DFT results

crystal	symmetry	system	functional	remark	result
ilmenite CdO3Ti	-	+1% biaxial strain in the (0001) plane	DFT (PBEsol)	-	strain energy 2.266 meV atom⁻¹; mean biaxial stress (tension positive) 3.281 GPa
SnSiO4	Cmmm	+1% uniaxial strain along [001], other dimensions held	DFT (PBEsol)	-	strain energy 1.396 meV atom⁻¹; uniaxial stress (+ tensile, − compressive) 4.790 GPa
monoclinic GeN8Si5	No. 6	+0.8% uniaxial strain along [100]	CHGNet 0.3.0 (machine-learned potential)	-	strain energy 0.443 meV atom⁻¹; uniaxial stress (+ tensile, − compressive) 1.606 GPa
tetragonal Hf3O8Zr	No. 111	-2.25% biaxial strain in the (001) plane, other dimensions held	DFT (r2SCAN)	doubtful	strain energy 23.31 meV atom⁻¹
hexagonal Mg2Ni	P6222	-2% uniaxial strain along [0001]	PET-OMat-S (machine-learned potential)	-	strain energy 2.389 meV atom⁻¹; uniaxial stress (+ tensile, − compressive) -2.243 GPa
hexagonal B2V	-	+1.6% uniaxial strain along [1-100]	PET-OMat-S (machine-learned potential)	-	strain energy 3.771 meV atom⁻¹; uniaxial stress (+ tensile, − compressive) 9.480 GPa
trigonal CdNSbSi	No. 156	-0.75% uniaxial strain along [1-100]	MACE-MPA-0 (machine-learned potential)	-	strain energy 0.280 meV atom⁻¹; uniaxial stress (+ tensile, − compressive) -0.557 GPa
tetragonal Ba3O9Ti2Zr	No. 99	-2.4% biaxial strain in the (001) plane	rigid-ion Morse (force field)	doubtful	strain energy 15.62 meV atom⁻¹; mean biaxial stress (tension positive) -8.083 GPa
orthorhombic InN4Sc3	No. 25	+3% biaxial strain in the (001) plane, other dimensions held	MACE-MPA-0+D3(BJ) (machine-learned potential)	-	strain energy 25.16 meV atom⁻¹; mean biaxial stress (tension positive) 9.219 GPa
rhombohedral C2Hf5N3	No. 166	-3% biaxial strain in the (0001) plane	SevenNet-l3i5 (machine-learned potential)	-	strain energy 33.43 meV atom⁻¹; mean biaxial stress (tension positive) -15.16 GPa
trigonal C2SiSn	No. 156	+1.2% biaxial strain in the (0001) plane	MACE-MPA-0 (machine-learned potential)	-	strain energy 3.977 meV atom⁻¹; mean biaxial stress (tension positive) 3.886 GPa
orthorhombic AlGa2In2N5	No. 44	+2% biaxial strain in the (001) plane	MACE-MPA-0 (machine-learned potential)	-	strain energy 5.569 meV atom⁻¹; mean biaxial stress (tension positive) 3.326 GPa